Computed values

Ba2LaCu3O7 [Pmmm], +2% uniaxial strain along [001] by DFT (PBEsol) -> atomic volume 13.7 Å3/atom